(010) monoclinic TiIrSi2 surface in P21/m, 4.0 Å film; GGA-PBE (remark: doubtful: it includes the strain energy of another functional's geometry); surface energy 1.40 J/m^2
LiCuO2 in C2/m, (100) surface, 5.0 Å film; PBE+U (remark: doubtful: it includes the strain energy of another functional's geometry); surface energy 0.10 J/m^2
(11-20) trigonal AgInSn surface in P3m1, 5.0 Å film; GGA-PBEsol; surface energy 0.56 J/m^2
(001) tetragonal LiAg surface in I41/amd, 6.0 Å film; GGA-PBE; surface energy 0.69 J/m^2
monoclinic NiP2 in C2/c, (001) surface, 7.3 Å film; GGA-PBE (remark: doubtful: it includes the strain energy of another functional's geometry); surface energy 1.62 J/m^2
(10-10) trigonal Hg3Zn2CdS3Se3 surface in P31m, 12.4 Å film; GGA-PBEsol; surface energy 0.26 J/m^2
(010) monoclinic ordered Sc0.5Al0.5N surface in Cm, 5.1 Å film; r²SCAN; surface energy 1.89 J/m^2
Nb2CO in P-6m2, (11-20) surface, 6.0 Å film; SevenNet-0 (machine-learned potential); surface energy 1.68 J/m^2
(100) tetragonal Sr2HfSnO6 surface in I4/m, 11.5 Å film; SevenNet-0+D3(BJ) (machine-learned potential); surface energy 1.41 J/m^2
(11-20) rhombohedral Mg2Sn2As3 surface in R3m, 4.1 Å film; SevenNet-l3i5 (machine-learned potential); surface energy 0.25 J/m^2
CrAlB3 in Cm, (010) surface, 7.3 Å film; PET-OMat-S (machine-learned potential); surface energy 2.33 J/m^2
(010) orthorhombic PdNiGeSi surface in Pmc21, 6.1 Å film; GGA-PBEsol (remark: doubtful: it includes the strain energy of another functional's geometry); surface energy 1.74 J/m^2
Zn2STe in R3m, (11-20) surface, 4.0 Å film; PET-OMAD-S (machine-learned potential); surface energy 0.24 J/m^2
Pt2GeSi in Pmc21, (010) surface, 18.3 Å film; DFT-LDA (remark: doubtful: it includes the strain energy of another functional's geometry); surface energy 2.08 J/m^2
(110) orthorhombic PtAgCu2 surface in Pmm2, 4.4 Å film; EAM (force field) (remark: doubtful); surface energy 1.56 J/m^2
(100) orthorhombic ordered In0.4Al0.6As surface in Imm2, 4.1 Å film; DFT-LDA (remark: doubtful: it includes the strain energy of another functional's geometry); surface energy 0.67 J/m^2